According to ωB97X-D3(BJ), the transition state of the gas-phase ligand exchange Ti(N(CH3)2)4 + SiH2Cl2 → TiH(N(CH3)2)3 + SiHCl2N(CH3)2 (singlet path, step 1 of 2) has a Ti–N distance (bond broken in the reaction) of 2.13 Å, a Mayer bond order of the reaction's scissile Ti–N bond of 0.50, a Si–H distance (bond broken in the reaction) of 1.56 Å, a Mayer bond order of the reaction's scissile Si–H bond of 0.64, a separation of the titanium and hydrogen atoms between which the reaction forms a bond of 1.99 Å and a Ti-H MBO (bond formed on reaction) of 0.27.